r²SCAN run on LaRh3B2 in P6/mmm finished: bulk modulus (K) = 210 GPa, shear modulus μ = 98 GPa, Young modulus = 254 GPa
HSE run on La2HgO2S2 in P42/nmc finished: calculated E_g (direct) = 2.66 eV, calculated energy gap including spin-orbit interaction = 2.63 eV, theoretical density = 6.58 g/cm3, energy above the convex hull of competing phases = 28 meV/atom